DFT results

1. tetragonal Ti3Mo3C4N2 (space group P4mm), keeping the Ti3Ta3C4N2 lattice: GGA-PBEsol calculated band gap 0.0 eV
2. trigonal ordered W0.75Mo0.25S1.25Se0.75 (space group P3m1), uniaxially strained by +1.6% along [11-20]: GFN1-xTB (tight binding) (remark: doubtful: it relaxed to a cell whose proportions differ from the given one's by over 8%) calculated band gap 0.8 eV
3. cubic ScCo2Pb (space group Fm-3m): PBEsol+DMFT largest lasting moment of a d shell in the paramagnet 0.566 μB, largest instantaneous moment of a d shell 1.456 μB, mass enhancement of the quasiparticles 2.264
4. cubic CaMgZnAl (space group F-43m), at 4.5 GPa: HSE06 hybrid DFT volume 20 Å³ per atom
5. trigonal PtAl (space group P3m1): WC formation energy -0.6 eV per atom; vs experimental value: PtAl (P213): formation enthalpy = -47.95 kcal/mol (298 K)
6. trigonal CaPd2AgZn2 (space group P-3m1): BEEF-vdW lowest optical phonon at the zone centre (negative if imaginary) 52.68 cm⁻¹
7. rhombohedral ordered Cd0.8Hg0.2Se (space group R3m): r2SCAN meta-GGA lowest optical phonon at the zone centre (negative if imaginary) 19.02 cm⁻¹
8. trigonal Th2NSbO (space group P3m1): SevenNet-0 (machine-learned potential) elastic constant C44 45.92 GPa, Poisson's ratio (Hill average) 0.339, longitudinal speed of sound in a polycrystal 4.109 km/s, transverse speed of sound in a polycrystal 2.029 km/s, elastic Debye temperature 242.0 K